formula  space group  functional  result
W4Ir5Ga  P4/mmm  DFT (r2SCAN)  worst-axis ρ0λ 18.0 ×10⁻¹⁶ Ω m²
Ti2Ni2Ga  Immm  DFT (r2SCAN)  worst-axis ρ0λ 17.5 ×10⁻¹⁶ Ω m²
La7Ni5In6Ge3  P-6  DFT (r2SCAN)  worst-axis ρ0λ 83.1 ×10⁻¹⁶ Ω m²
Ce2N2H  P-3m1  DFT (r2SCAN)  worst-axis ρ0λ 106 ×10⁻¹⁶ Ω m²; spin polarisation of the current 100 %
LaNiAl  P2_1/c  DFT (r2SCAN)  worst-axis ρ0λ 43.6 ×10⁻¹⁶ Ω m²
Ba3Ga2Al4  P-6m2  DFT (r2SCAN)  worst-axis ρ0λ 313 ×10⁻¹⁶ Ω m²; spin polarisation of the current 14 %
Ni2PtGe4  R-3m  DFT (r2SCAN)  worst-axis ρ0λ 19.5 ×10⁻¹⁶ Ω m²
ZrPdP  Pnma  DFT (r2SCAN)  worst-axis ρ0λ 32.1 ×10⁻¹⁶ Ω m²
RhPt12Cu3  P4/mmm  DFT (r2SCAN)  worst-axis ρ0λ 9.76 ×10⁻¹⁶ Ω m²; spin polarisation of the current 15 %
La7Co2Ga2  Cmmm  DFT (r2SCAN)  worst-axis ρ0λ 28.2 ×10⁻¹⁶ Ω m²
YNi2  P6/mmm  DFT (r2SCAN)  worst-axis ρ0λ 23.8 ×10⁻¹⁶ Ω m²
BiCoS2  R-3m  DFT (r2SCAN)  worst-axis ρ0λ 380 ×10⁻¹⁶ Ω m²
Ni4GaAl  C2/m  DFT (r2SCAN)  worst-axis ρ0λ 10.3 ×10⁻¹⁶ Ω m²
Ca2LaScSe4  P2/m  r²SCAN+rVV10  worst-axis ρ0λ 28.0 ×10⁻¹⁶ Ω m²
La5RuPt2  C2/m  DFT (r2SCAN)  worst-axis ρ0λ 30.0 ×10⁻¹⁶ Ω m²
V4As3  C2/m  DFT (r2SCAN)  worst-axis ρ0λ 71.4 ×10⁻¹⁶ Ω m²
Ni9Al3C  P4/mmm  DFT (r2SCAN)  worst-axis ρ0λ 30.4 ×10⁻¹⁶ Ω m²
erbium rhodium boride  I4_1/acd  DFT (r2SCAN)  worst-axis ρ0λ 22.0 ×10⁻¹⁶ Ω m²
Ca2Ni3Sn2  Pmma  DFT (r2SCAN)  worst-axis ρ0λ 70.7 ×10⁻¹⁶ Ω m²
HoCoGe  Pnma  DFT (r2SCAN)  worst-axis ρ0λ 29.8 ×10⁻¹⁶ Ω m²
Zr2AlSi2  Immm  DFT (r2SCAN)  worst-axis ρ0λ 20.9 ×10⁻¹⁶ Ω m²
Ti2Mo4Al3C3  C2/c  DFT (r2SCAN)  worst-axis ρ0λ 35.8 ×10⁻¹⁶ Ω m²
Mg2Rh5GaB2  P4/mbm  DFT (r2SCAN)  worst-axis ρ0λ 26.4 ×10⁻¹⁶ Ω m²
Cr2Ni9As  P-1  DFT (r2SCAN)  worst-axis ρ0λ 17.2 ×10⁻¹⁶ Ω m²
NbRh4Al5  P4/mmm  DFT (r2SCAN)  worst-axis ρ0λ 28.0 ×10⁻¹⁶ Ω m²
Pd3CuAg  P-1  DFT (r2SCAN)  worst-axis ρ0λ 16.5 ×10⁻¹⁶ Ω m²
Ti2Fe2Ir2InGa  P-4m2  DFT (r2SCAN)  worst-axis ρ0λ 26.7 ×10⁻¹⁶ Ω m²
MgIn12Ga7  R-3  DFT (r2SCAN)  worst-axis ρ0λ 15.3 ×10⁻¹⁶ Ω m²
Sr2Cu  C2/m  r²SCAN+rVV10  worst-axis ρ0λ 33.1 ×10⁻¹⁶ Ω m²; spin polarisation of the current 3 %
SrRh2H7  Cmmm  DFT (r2SCAN)  worst-axis ρ0λ 293 ×10⁻¹⁶ Ω m²
Ca2Pt3AuAl4  P-4m2  DFT (r2SCAN)  worst-axis ρ0λ 25.0 ×10⁻¹⁶ Ω m²
Mg2RuSi2  C2/m  DFT (r2SCAN)  worst-axis ρ0λ 26.0 ×10⁻¹⁶ Ω m²